1. Hf1 Rh1 Sc1 Zr1 (space group #99): DFT-r2SCAN plasma energy 3.84 eV, r.m.s. Fermi speed 3.83 ×10⁵ m/s, figure of merit ρ_0λ 13.5 ×10⁻¹⁶ Ω m², min. plasma freq. 3.21 eV, ω_p,max 4.12 eV, ρλ product along the best axis 12.1 ×10⁻¹⁶ Ω m²